DFT results

## TiAl12 in Im-3
PET-OMat-S (machine-learned potential) results
B_0: 76 GPa

## LiTlZnSe2 in P3m1
LDA results
B_0: 44 GPa

## AgZnGaSe3 in P1
HSE06 results
B_0: 57 GPa

## HfZrS in Imm2
PET-OMat-S (machine-learned potential) results
B_0: 121 GPa

## NbMoCr3C2 in Cm
r2SCAN results
B_0: 300 GPa

## ScMg2Cu2 in P-1
MACE-MPA-0 (machine-learned potential) results
remark: doubtful: the cells may differ in a second way, such as a distortion that only some of them made, so their differences needn't come from the stated change
B_0: 59 GPa

## Y2Sc2Ge2N in I4/mmm
PET-OMAD-S (machine-learned potential) results
B_0: 92 GPa

## Ru2Ni3Si5 in Cmmm
PBEsol results
B_0: 224 GPa

## MgCd4S2Te3 in R3m
PET-OMAD-S+D3(BJ) (machine-learned potential) results
B_0: 49 GPa

## Ca2PdAu in P21/m
PBEsol results
B_0: 54 GPa

## KNa3H4 in Pm-3m
r2SCAN+D3(BJ) results
B_0: 22 GPa

## LaPd2Hg2 in Fmmm
r2SCAN results
B_0: 89 GPa

## Na3Ba3As2Bi in P-62m
PBEsol results
B_0: 31 GPa

## Ni2AgAl3 in P4/mmm
MACE-MPA-0 (machine-learned potential) results
B_0: 125 GPa

## In5Al2N3As4 in R3m
PET-OMat-S (machine-learned potential) results
B_0: 71 GPa

## LaPd2ZnHg in F222
MACE-MPA-0 (machine-learned potential) results
B_0: 74 GPa

## In3P2As in Cc
MACE-MPA-0 (machine-learned potential) results
B_0: 64 GPa

## Ir2RhCo3 in P3m1
MACE-MPA-0 (machine-learned potential) results
B_0: 267 GPa

## Ba2MgAl2As4 in C2/m
PBEsol results
B_0: 48 GPa

## Sb2ScAlO6 in R3m
SevenNet-l3i5+D3(BJ) (machine-learned potential) results
B_0: 94 GPa

## thortveitite (scandium disilicate) in C2/m
r2SCAN results
B_0: 172 GPa

## Ba4SbBr5 in C2/m
PET-MAD-S 1.6 (machine-learned potential) results
B_0: 21 GPa

## Sc3Hf3Ti2N8 in R-3m
SevenNet-0 (machine-learned potential) results
B_0: 253 GPa

## Rb2KV3Cl18 in Imm2
SevenNet-0 (machine-learned potential) results
B_0: 9 GPa